First-principles data

We ran r2SCAN+rVV10 on rescaled rev-vdW-DF2 geometries on the Nb_Si defect 3.8 Å beneath the Co/Si-terminated (110) surface of CoSi₂ (remark: the same calculation in rev-vdW-DF2 missed its lab check on pure metals) and found that its substitutional formation energy E_form (Nb supplied by solid niobium, Si removed to solid silicon) is 0.58 eV.
When substitutional lithium on an hafnium site in a-Hf₄₁Si₁₁N₄₈ (mean over sites) is calculated with PBEsol on r2SCAN geometries (remark: not checked against measurements; a learned potential made the glass), the substitutional energy with respect to bulk lithium and bulk hafnium is 1.60 eV.
We ran RPBE on r2SCAN geometries on V on Zr's site in amorphous Cu50Zr50 (mean over sites) (remark: not checked against measurements; a learned potential made the glass; only 1 site gave a value) and found that its substitutional energy with respect to bulk vanadium and bulk zirconium is 0.76 eV.
When a single Ni_Sc defect 2.6 Å beneath the Sc-terminated ScSi(010) surface (axes c < a < b, Ni relaxes off the site) is calculated with r2SCAN+rVV10 on rescaled rev-vdW-DF2 geometries (remark: the same calculation in rev-vdW-DF2 missed its lab check on pure metals), the E_f(Ni_Sc) referenced to solid Sc and FM bulk Ni is 2.51 eV and the energy of the impurity at this site relative to the same kind of site 4.8 Å deep (negative means more stable here) is -0.06 eV.
When one hydrogen atom replacing aluminum in the outermost plane of the aluminum-terminated (110) face of gamma-TiAl (indices of the four-atom cell, H sits at the side of the vacancy, whose formation is included) is calculated with RPBE on rescaled rev-vdW-DF2 geometries (remark: the same calculation in rev-vdW-DF2 missed its lab check on pure metals), the replacement energy of Al by H, with ½ H₂(g) as the H source and solid Al as the Al reservoir is 0.78 eV and the energy of the impurity at this site relative to the same kind of site 5.5 Å deep (negative means more stable here) is -1.33 eV.
We ran RPBE on r2SCAN geometries on Mg on W's site in amorphous Ta40W35Si25 (mean over sites) (remark: not checked against measurements; a learned potential made the glass; only 2 sites gave a value) and found that its substitutional energy with respect to bulk magnesium and bulk tungsten is 0.79 eV.
When Mo in place of one Si atom 4.6 Å below the Si/Ti-terminated C54-TiSi2(131) surface (axes a < b < c) is calculated with r2SCAN+rVV10 on rescaled rev-vdW-DF2 geometries (remark: the same calculation in rev-vdW-DF2 missed its lab check on pure metals), the substitutional formation energy E_form (Mo supplied by solid molybdenum, Si removed to solid silicon) is 1.76 eV.
When W(100) with one W atom 4.6 Å below the surface replaced by Ir is calculated with r2SCAN+rVV10 on rescaled rev-vdW-DF2 geometries (remark: the same calculation in rev-vdW-DF2 missed its lab check on pure metals), the substitutional formation energy E_form (Ir supplied by solid iridium, W removed to solid tungsten) is 0.54 eV.